[OFR2] ZrNi6Zn (P-6m2): mean density of states in a window of roughly ±0.2 eV centred on E_F = 1.031 states/eV per atom, spin polarization around the Fermi energy = -27.82 %, maximum local spin moment = 0.108 μ_B
[PBEsol] PbGe9 (#119), +0.5% (100) biaxial strain: mean density of states in a window of roughly ±0.2 eV centred on E_F = 0.095 states/eV per atom, E_strained − E_unstrained = 0.312 meV atom⁻¹, half-trace of the in-plane stress tensor (compression negative) = 0.526 GPa
[LDA] PtTa2S4Se2 (C2/m): mean density of states in a window of roughly ±0.2 eV centred on E_F = 0.151 states/eV per atom
[HSE06] SbInPAs (R3m) (remark: doubtful: the cells may differ in a second way, such as a distortion that only some of them made, so their differences needn't come from the stated change): mean density of states in a window of roughly ±0.2 eV centred on E_F = 0.064 states/eV per atom
[TM] Zn3BeN2O (P4/mmm) (remark: doubtful: the cell isn't fully relaxed): mean density of states in a window of roughly ±0.2 eV centred on E_F = 0.066 states/eV per atom
[r2SCAN+D4] Li3SbS4 (#139) (remark: doubtful: the average over energy may be far from the value at the Fermi level itself, and can even change the other way): mean density of states in a window of roughly ±0.2 eV centred on E_F = 0.476 states/eV per atom
[r2SCAN+SOC] CrSn4C5 (#156): mean density of states in a window of roughly ±0.2 eV centred on E_F = 0.123 states/eV per atom, maximum local spin moment = 2.360 μ_B, largest orbital moment magnitude on any atom = 0.025 μ_B
[PBEsol] In4N2PAs (#8): mean density of states in a window of roughly ±0.2 eV centred on E_F = 0.168 states/eV per atom
[PBEsol] CaCu4In (F-43m), +3% biaxial strain in the (110) plane: mean density of states in a window of roughly ±0.2 eV centred on E_F = 0.467 states/eV per atom, E_strained − E_unstrained = 13.52 meV atom⁻¹, half-trace of the in-plane stress tensor (compression negative) = 4.655 GPa
[r2SCAN] BaTiS3 (#221): mean density of states in a window of roughly ±0.2 eV centred on E_F = 0.172 states/eV per atom, VRH shear modulus G = 42.72 GPa, Hill-averaged Young's modulus = 108.8 GPa, elastic tensor component C11 = 133.9 GPa, elastic tensor component C12 = 53.40 GPa, elastic tensor component C44 = 44.44 GPa
[GFN1-xTB (tight binding)] PbSiGe6 (#82), -1.5% (110) biaxial strain: mean density of states in a window of roughly ±0.2 eV centred on E_F = 0.044 states/eV per atom, E_strained − E_unstrained = 4.260 meV atom⁻¹, half-trace of the in-plane stress tensor (compression negative) = -1.704 GPa
[r2SCAN] MnCo4In3 (#166), (0001) plane strained biaxially by +1.5%, remaining dimensions unchanged: mean density of states in a window of roughly ±0.2 eV centred on E_F = 0.917 states/eV per atom, spin polarization around the Fermi energy = -54.21 %, maximum local spin moment = 3.710 μ_B
[v2-sregTM] In5NAs3Sb (#160): mean density of states in a window of roughly ±0.2 eV centred on E_F = 0.092 states/eV per atom
[GFN1-xTB (tight binding)] corundum-type Ti2O3 (#167), uniaxial strain ε = +3% along [1-100]: mean density of states in a window of roughly ±0.2 eV centred on E_F = 1.896 states/eV per atom, E_strained − E_unstrained = 4.278 meV atom⁻¹, axial stress under uniaxial loading (tensile positive) = 4.754 GPa
[SOGGA] Cu3SbS4 (#215), -1% (110) biaxial strain: mean density of states in a window of roughly ±0.2 eV centred on E_F = 0.192 states/eV per atom
[r2SCAN] Rh3Ni5 (#119): mean density of states in a window of roughly ±0.2 eV centred on E_F = 1.066 states/eV per atom, spin polarization around the Fermi energy = -38.40 %, maximum local spin moment = 1.008 μ_B
[vdW-DF-cx] NaFeP (#129), at p = 1.5 GPa: mean density of states in a window of roughly ±0.2 eV centred on E_F = 0.435 states/eV per atom
[vdW-DF-C09] Ir3Au5 (#123), with the lattice vectors of Ir3Rh5: mean density of states in a window of roughly ±0.2 eV centred on E_F = 1.050 states/eV per atom
[revTPSS] Ta6Mo (#139): mean density of states in a window of roughly ±0.2 eV centred on E_F = 1.191 states/eV per atom
[r2SCAN] VW8 (I4/mmm): mean density of states in a window of roughly ±0.2 eV centred on E_F = 0.368 states/eV per atom
[r2SCAN] VWIn (#156), with the lattice vectors of VWAl: mean density of states in a window of roughly ±0.2 eV centred on E_F = 0.235 states/eV per atom, mean Fermi speed = 5.545 10⁵ m/s
[rev-vdW-DF2] 3R-NbS2 (#160), uniaxial strain ε = +1% along [11-20] (remark: doubtful: the average over energy may be far from the value at the Fermi level itself, and can even change the other way): mean density of states in a window of roughly ±0.2 eV centred on E_F = 0.944 states/eV per atom
[AM05] Cd4AgAl3 (#123): mean density of states in a window of roughly ±0.2 eV centred on E_F = 0.346 states/eV per atom
[HISS] BaRhCoSn2 (#129) (remark: doubtful): mean density of states in a window of roughly ±0.2 eV centred on E_F = 0.441 states/eV per atom
[PBEsol] AgCuCl6 (#149): mean density of states in a window of roughly ±0.2 eV centred on E_F = 0.942 states/eV per atom
[HSE06+D3(BJ)] NbPtS2Se2 (Pm): mean density of states in a window of roughly ±0.2 eV centred on E_F = 0.321 states/eV per atom
[vdW-DF-cx] PtAg (R-3m), at 2.5 GPa: mean density of states in a window of roughly ±0.2 eV centred on E_F = 0.706 states/eV per atom, mean Fermi speed = 5.148 10⁵ m/s
[r2SCAN] Ta4V3 (#191): mean density of states in a window of roughly ±0.2 eV centred on E_F = 0.971 states/eV per atom, VRH shear modulus G = 59.77 GPa, Hill-averaged Young's modulus = 163.3 GPa, elastic tensor component C11 = 263.4 GPa, elastic tensor component C12 = 173.6 GPa, elastic tensor component C13 = 157.0 GPa
[PBEsol] Ca2WInO6 (#225), at p = 8 GPa (remark: doubtful: the average over energy may be far from the value at the Fermi level itself, and can even change the other way): mean density of states in a window of roughly ±0.2 eV centred on E_F = 0.692 states/eV per atom
[optB88-vdW] Hf5AlC2 (P-6m2): mean density of states in a window of roughly ±0.2 eV centred on E_F = 0.389 states/eV per atom
[vdW-DF3-opt2] Pt3Pd2Cu (#164), at p = 3 GPa: mean density of states in a window of roughly ±0.2 eV centred on E_F = 1.524 states/eV per atom
[r2SCAN+rVV10] YMoN2 (#166): mean density of states in a window of roughly ±0.2 eV centred on E_F = 0.402 states/eV per atom, mean Fermi speed = 4.133 10⁵ m/s